Calculated properties

* C15 GdFe2(110) surface (space group Fd-3m), terminated by Fe over GdFe: DFT-r2SCAN work function 3.83 eV
* LaAsS (space group Pnma), (001) surface, ending in LaS over As: DFT-r2SCAN work function 4.02 eV
* BaBi2 (space group P21/m), (001) surface, ending in Bi over Bi: r2SCAN+rVV10 work function 4.73 eV
* Nb-Rh-Pd compound Nb6RhPd (space group Pm-3), (110) slab, terminated by RhPd over 2 Nb: DFT-r2SCAN work function 4.34 eV
* Ni-Rh-Al compound NiRh4Al3 (space group P4/mmm), (101) slab, terminated by NiAl over 2 Rh: DFT-r2SCAN work function 4.26 eV
* Cu3Au-type TiIr3(110) surface, terminated by TiIr over 2 Ir: DFT-r2SCAN work function 4.25 eV
* Nd-Ni-Sn compound Nd3Ni2Sn7 (space group Cmmm), (151) slab, terminated by Ni over NdSn3: DFT-r2SCAN work function 3.93 eV
* Co-Ir compound CoIr3 (space group I4/mmm), (112) slab, terminated by CoIr3 over CoIr3: DFT-r2SCAN work function 5.26 eV
* BaCu2Ga (space group R-3m), (0001) surface, ending in Ba over Cu: DFT-r2SCAN work function 2.72 eV
* La-Mg-In compound La14MgIn (space group P4/mmm), (100) slab, terminated by La0.5Mg0.5 (out of La3Mg) over 4 La: DFT-r2SCAN work function 2.93 eV
* Ru5Si3 (space group Pbam), (100) surface, ending in half a plane of RuSi over Si: DFT-r2SCAN work function 4.64 eV
* titanium vanadium carbide Ti2VC2 (space group C2/m), (010) slab, terminated by Ti2VC2 over Ti2VC2: DFT-r2SCAN work function 3.98 eV
* vanadium telluride V5Te8 (space group C2/m), (001) slab, terminated by Te over Te and 2 V: r2SCAN+rVV10 work function 5.38 eV
* Sr-Au-In compound SrAu6In4 (space group P-6), (11-20) slab, terminated by In over In and Au: DFT-r2SCAN work function 4.19 eV
* praseodymium iron germanide PrFeGe3 (space group I4mm), (110) slab, terminated by a half layer of Ge over PrFeGe: DFT-r2SCAN work function 4.12 eV
* Th6Mn23-type Zr6Fe23 (space group Fm-3m), (110) surface, ending in half a plane of Fe over 2 Zr: DFT-r2SCAN work function 4.03 eV